Formula & Symmetry & Functional & Vibrational Helmholtz free energy at 50 K [meV per atom] & Vibrational Helmholtz free energy at 100 K [meV per atom] & Vibrational Helmholtz free energy at 200 K [meV per atom] & Vibrational Helmholtz free energy at 298 K [meV per atom] & Vibrational Helmholtz free energy at 600 K [meV per atom] & Vibrational Helmholtz free energy at 1000 K [meV per atom] \\
\hline
InNa$_{3}$Cl$_{6}$ & P$\bar{3}$1c, no. 163 & r2SCAN+rVV10 & 28 & 23 & 2 & -31 & -173 & -422 \\
InFeTeO$_{6}$ & P4$_{2}$nm, no. 102 & r2SCAN+U & 71 & 70 & 62 & 48 & -32 & -193 \\
KNaAl$_{2}$O$_{9}$As$_{2}$ & Pnma, no. 62 & r²SCAN & 76 & 74 & 65 & 49 & -33 & -197 \\
Na2PdCl4 & P4/ncc & r²SCAN & 30 & 25 & 4 & -28 & -169 & -415 \\
ordered Ba$_{0.75}$Ca$_{0.25}$Se & Cmmm, no. 65 & r2SCAN+rVV10 & 19 & 12 & -15 & -55 & -220 & -499 \\
GaBiSr$_{2}$Se$_{5}$ & Cmc2$_{1}$, no. 36 & r2SCAN+rVV10 & 22 & 16 & -10 & -48 & -206 & -477 \\
CoMn$_{5}$ & Cmmm, no. 65 & r²SCAN & 33 & 30 & 13 & -14 & -140 & -367 \\
Mo6Ni6C & Fd-3m & r²SCAN & 43 & 41 & 27 & 5 & -107 & -312 \\
Li$_{8}$GeO$_{6}$ & P6$_{3}$cm, no. 185 & r²SCAN & 80 & 79 & 74 & 63 & -4 & -147 \\
NiC$_{2}$N$_{4}$H$_{2}$ & Pnnm, no. 58 & r²SCAN & 158 & 157 & 151 & 139 & 77 & -49 \\
Ag2ZnSiTe4 & I-42m & r2SCAN+rVV10 & 22 & 15 & -14 & -53 & -219 & -498 \\
SrCaO2 & P4/mmm & r²SCAN & 46 & 44 & 32 & 11 & -95 & -293 \\